DFT results

We ran rev-vdW-DF2//r2SCAN+rVV10 on an inhibitor layer of acetic acid (bound by AcOH + H* → C2H3O2* + H2) on H/Si(100)-(2×1) at one H per dimer atom (1.18 nm² supercell) (remark: r2SCAN+rVV10 missed its lab check on layers' densities and losses; this layer may not form) and found that its reaction energy per added molecule (from 0 to 0.8 per nm²) is -0.71 eV, its reaction energy per added molecule (from 0.8 to 1.7 per nm²) is -0.76 eV, its reaction energy per added molecule (from 1.7 to 2.5 per nm²) is -0.74 eV, its reaction energy per added molecule (from 2.5 to 3.4 per nm²) is -0.81 eV, its reaction energy per added molecule (from 3.4 to 4.2 per nm²) is -0.68 eV and its reaction energy per added molecule (from 4.2 to 5.1 per nm²) is -0.73 eV.
We ran r2SCAN+rVV10 on rev-vdW-DF2 geometries on an ordered monolayer of the phosphonic acid C2H7O3P (R-PO(OH)2 → RPO3H* + H*, R = ethyl, H* on a surface anion) on adsorbate-free α-Al2O3(0001) (remark: not checked against measurements; a small difference, which magnifies errors; at one density or more, protons moved, so the layer isn't quite the equation's product; at one density or more, includes a rearrangement of the surface) and found that its reaction energy per added molecule (on going from 2.56 to 3.41 per nm², negative if favourable) is -1.4 eV and its reaction energy per added molecule (on going from 3.41 to 5.11 per nm², negative if favourable) is -3.6 eV.